Calculated properties

[DFT-LDA] tetragonal (P42/nmc) HfO2 with Er on 12.5% of the cation sites and compensating vacancies on 3.12% of the O sites, stress-free, one quasi-random Hf28Er4O62 cell (remark: not checked against measurements; the tetragonal cell is distorted, and is tetragonal only on average): ⟨ε∞⟩ = 5.07
[HSE06 hybrid DFT] polar Pca2₁ ZrO2 containing Cd on 9.38% of cation sites together with compensating O-site vacancies on 4.69% of O sites, fully relaxed, single Zr29Cd3O61 SQS (remark: not checked against measurements; the polar phase is strongly distorted): ⟨ε∞⟩ = 4.57
[r²SCAN+rVV10] La/Nb co-substituted HfO2 (monoclinic, P21/c) with cation fractions of 6.25% and 6.25%, respectively, fully relaxed, single Hf28La2Nb2O64 SQS (remark: not checked against measurements): ⟨ε∞⟩ = 4.71
[DFT (PBEsol)] P21/c-phase ZrO2 with 12.5% of the cation sites taken by Sc and 6.25% of the anion sites taken by F, fully relaxed, single Zr28Sc4O60F4 SQS (remark: not checked against measurements): ⟨ε∞⟩ = 5.10
[HSE06 hybrid DFT] calcium-doped tetragonal Hf0.25Zr0.75O2 (space group P42/nmc) with Ca on 3.12% of its cation sites and compensating vacancies on 1.56% of its O sites, fully relaxed, single Zr24Hf7CaO63 SQS (remark: not checked against measurements): ⟨ε∞⟩ = 4.62
[DFT-LDA] yttrium-doped tetragonal HfO2 (space group P42/nmc) with Y on 6.25% of its cation sites and compensating vacancies on 1.56% of its O sites, fully relaxed, single Hf30Y2O63 SQS (remark: not checked against measurements): ⟨ε∞⟩ = 5.16
[HSE06 hybrid DFT] polar Pca2₁ ZrO2 containing Cd on 3.12% of cation sites together with compensating O-site vacancies on 1.56% of O sites, fully relaxed, single Zr31CdO63 SQS (remark: not checked against measurements): ⟨ε∞⟩ = 4.65
[HSE06 hybrid DFT] Mo-substituted orthorhombic Pca2_1 HfO2 (Mo on 12.5% of cation sites) compensated by vacancies on 6.25% of cation sites, fully relaxed, single Hf26Mo4O64 SQS (remark: not checked against measurements): ⟨ε∞⟩ = 4.51
[DFT-LDA] 12.5% Si-substituted polar orthorhombic ZrO2 (Pca21) with layer-by-layer dopant filling of adjacent cation planes normal to a, supercell of Zr28Si4O64, σij = 0 for all components (remark: not checked against measurements): ⟨ε∞⟩ = 5.33
[HSE06 hybrid DFT] monoclinic HfO2, space group P21/c, doped with boron (6.25% of cation sites) and containing 1.56% compensating oxygen vacancies, fully relaxed, single Hf30B2O63 SQS (remark: not checked against measurements): ⟨ε∞⟩ = 4.13
[DFT-LDA] orthorhombic Pca2_1 ZrO2 with La and Al on 3.12% and 3.12% of the cation sites and compensating V_O on 1.56% of the O sites, fully relaxed, single Zr30LaAlO63 SQS (remark: not checked against measurements): ⟨ε∞⟩ = 5.45
[HSE06 hybrid DFT] polar o-ZrO2 co-doped with cation-site La (6.25%) and anion-site F (3.12%), fully relaxed, single Zr30La2O62F2 SQS (remark: not checked against measurements): ⟨ε∞⟩ = 4.59
[r2SCAN meta-GGA] Ga/Nb co-substituted HfO2 (monoclinic, P21/c) with cation fractions of 12.5% and 12.5%, respectively, fully relaxed, single Hf24Ga4Nb4O64 SQS (remark: not checked against measurements): ⟨ε∞⟩ = 4.74
[HSE06 hybrid DFT] t-phase Hf0.5Zr0.5O2 (P42/nmc) doped with 12.5% V (cation-site basis) and 6.25% N (anion-site basis), fully relaxed, single Hf14Zr14V4O60N4 SQS (remark: not checked against measurements; the tetragonal cell is distorted, and is tetragonal only on average): ⟨ε∞⟩ = 4.83
[r2SCAN meta-GGA] Ca/W co-substituted Hf0.5Zr0.5O2 (monoclinic, P21/c) with cation fractions of 6.25% and 6.25%, respectively, fully relaxed, single Hf14Zr14Ca2W2O64 SQS (remark: not checked against measurements): ⟨ε∞⟩ = 4.78
[DFT-LDA] m-Hf0.5Zr0.5O2 (space group P21/c) with substitutional La at 3.12% and Ga at 3.12% of cation sites plus charge-compensating vacancies at 1.56% of O sites, fully relaxed, single Hf15Zr15LaGaO63 SQS (remark: not checked against measurements): ⟨ε∞⟩ = 5.11